tetragonal MgLaAgSi2 in No. 119, Vac_Ag× center, supercell of 25 atoms by MVS → density of states within about 0.4 eV of the Fermi level 0.327 states/eV per atom
hexagonal Sr2Cu3Al6 (10-10) in No. 189, 20.1 Å thick by hybrid DFT (HSE06) → work function 2.89 eV
trigonal TiTa2Mo6 (10-10) in No. 162, 13.3 Å thick by DFT (r2SCAN) → density of states within about 0.2 eV of the Fermi level 0.767 states/eV per atom
monoclinic Mg2Ir3Zn6 (100) in No. 12, 8.6 Å thick by MS1 → density of states within about 0.2 eV of the Fermi level 0.471 states/eV per atom
monoclinic CaMg5Se6 (010) in No. 12, 5.9 Å thick by DFT (PBEsol) → calculated band gap 0.00 eV
TiRhPdCu in Pmmm by DFT (r2SCAN) → density of states within about 0.4 eV of the Fermi level 0.374 states/eV per atom
rhombohedral MgSnSi2O6 in No. 146 by rev-vdW-DF2 → hole mass (harmonic mean over directions) 1.153 m_e
K2Pd2CoS4 in Fmmm, (110) surface, 7.9 Å film by DFT (PBEsol) → surface energy 0.81 J/m²
orthorhombic ZrRuAl (100) in No. 63, 8.2 Å thick by optB88-vdW → calculated band gap 0.00 eV
tetragonal Ti4RhPd (110) in No. 123, 8.6 Å thick by DFT (r2SCAN) → mean distance to the nearest neighbour 2.616 Å, distance between the film's outermost nuclei 6.438 Å, shortest distance between two atoms 2.564 Å
PtAg3, (010)-oriented slab, ≈8-Å-thick layer, film plane {110} in the underlying cubic frame by hybrid DFT (HSE06) → work function 4.41 eV
rhombohedral K8Na3Tl13 in No. 166, Ba_K center (12-fold site), 1 out of 8 by DFT (LDA) → density of states within about 0.4 eV of the Fermi level 0.336 states/eV per atom
hexagonal Mg3La (0001) in No. 194, 7.9 Å thick by sX-LDA → calculated band gap 0.00 eV [experiment: bulk Mg3La (Fm-3m): band gap 0 eV (a metal, no gap)]
Fe3GaAl2 in P4/mmm by hybrid DFT (HSE06) → calculated band gap 0.00 eV
orthorhombic RuCoCu2Al5 (010) in No. 44, 12.3 Å thick by DFT (r2SCAN) (remark: doubtful: it includes the strain energy of another functional's geometry) → surface energy 1.44 J/m²
monoclinic TiVSn2S8 in No. 10, 2D sheet, 2-layer by DFT (r2SCAN) → net moment 0.08 μB per atom
BaPd4Bi2 in P42/mnm, Sb substituting for Bi, 1 in 8 by DFT (r2SCAN) → substitution energy -0.62 eV
wolframite InTaO4 in P2/c, Ni substituting for Ta, 1 in 4 by DFT (r2SCAN) → lattice constant a 4.796 Å, lattice constant b 5.734 Å, lattice constant c 5.135 Å, mean distance from the doped site to its 6 nearest neighbours 1.885 Å, change in volume per atom -2.755 %
rhombohedral Ti2WTa2C5 in No. 166, Vac_Ti× center, supercell of 40 atoms by r2SCAN+SOC → density of states within about 0.4 eV of the Fermi level 0.294 states/eV per atom
cubic Ta3Fe in No. 223 by hybrid DFT (HSE06) → calculated band gap 0.00 eV
Cs2SrMnBr6 in P-3m1, neutral Sr interstitial, 30-atom cell by DFT (r2SCAN) (remark: doubtful: the moment doesn't fit the electron count, so bands are partly filled on this k-mesh) → net spin moment of the cell 13.25 μB, largest spin moment on one atom 4.371 μB
trigonal Ti3TaAl2N2 in No. 156, S_N center (next to 3 Ta and 3 Ti), 1 out of 8 by DFT (r2SCAN) → density of states within about 0.4 eV of the Fermi level 0.445 states/eV per atom
tetragonal Li2HgSnTe4 in No. 121, Pb_Sn center, 1 out of 4 by DFT (r2SCAN) → substitution energy 0.51 eV
tetragonal HfPd2Cu in No. 123 by r2SCAN+SOC → density of states within about 0.4 eV of the Fermi level 0.300 states/eV per atom
rhombohedral PdCuF6 in No. 148, Ni_Cu center, 1 out of 4 by hybrid DFT (HSE06) → net spin moment of the cell 5 μB, largest spin moment on one atom 1.799 μB
YPdNiIn, (110)-oriented slab, thickness ~9 Å, Pb replacing the outermost In atoms by optB88-vdW → work function 3.53 eV
monoclinic NaAlP2Se6 in No. 5 by HSE12 → calculated band gap 3.23 eV
ScGaAl, (001)-oriented slab, approximately 8 Å thick, indexed in the ordered unit cell, with Cd on the outermost Ga sites by mBEEF → density of states within about 0.2 eV of the Fermi level 0.754 states/eV per atom
trigonal BiGaTeO6 in No. 149 by DFT (PBEsol) → lowest optical phonon at the zone centre (negative if imaginary) 105.0 cm⁻¹
Ti5Al2C3 in R-3m, N substituting for C (site 2 of 2), 16.7% N by optB86b-vdW → density of states within about 0.4 eV of the Fermi level 0.378 states/eV per atom
stishovite (silicon(IV) oxide), Pb_Si center, 1 out of 16 by r2SCAN+SOC (remark: doubtful: it includes the strain energy of another functional's geometry) → substitution energy 9.31 eV
triclinic CaZrSiGeO7 in No. 1 by DFT (r2SCAN) → bulk modulus 141 GPa